Calculated properties

With DFT-PBEsol, we obtain for Cd_{Al} in AlBMo MAB phase (1 in 10) a N(E) within ~0.4 eV of EF of 0.225 states/eV per atom.

With DFT (LDA), we obtain for V_{Ti}⁰ in CNTi₂ in R-3m (under +1.5% of biaxial strain in the (0001) plane ({111} on the underlying cubic axes), 28-atom cell) a N(E) within ~0.4 eV of EF of 0.220 states/eV per atom.

With vdW-DF-C09, we obtain for MoSe₈Ta₂W in Pmm2 (remark: doubtful: the average over energy may be far from the value at the Fermi level itself, and can even change the other way) a N(E) within ~0.4 eV of EF of 0.470 states/eV per atom.

Calculations on Hᵢ⁰ in copper (27-atom cell) with DFT-PBEsol yield a N(E) within ~0.4 eV of EF of 0.285 states/eV per atom.

With DFT (r2SCAN), we obtain for In_{Hf}⁰ in Hf₃InN₄ in Pm-3m (64-atom cell) (remark: doubtful) a N(E) within ~0.4 eV of EF of 0.290 states/eV per atom.

With GFN1-xTB (tight binding), we obtain for Al_{Si} (site 1 of 5) in C₃Ge₃Si₅Sn in P3m1 (6.67% Al) a N(E) within ~0.4 eV of EF of 0.130 states/eV per atom.

With DFT-PBEsol, we obtain for Mg2Hg in Pnma a N(E) within ~0.4 eV of EF of 0.324 states/eV per atom.

With DFT-PBE, we obtain for a neutral Mn vacancy in β-MnO2 in P42/mnm (24-atom cell) a N(E) within ~0.4 eV of EF of 0.469 states/eV per atom, an electron spin polarization in an energy window around EF of -15.39 %, a total magnetic moment per cell of 3.593 μB and a max. atomic spin moment ms of 2.279 μB.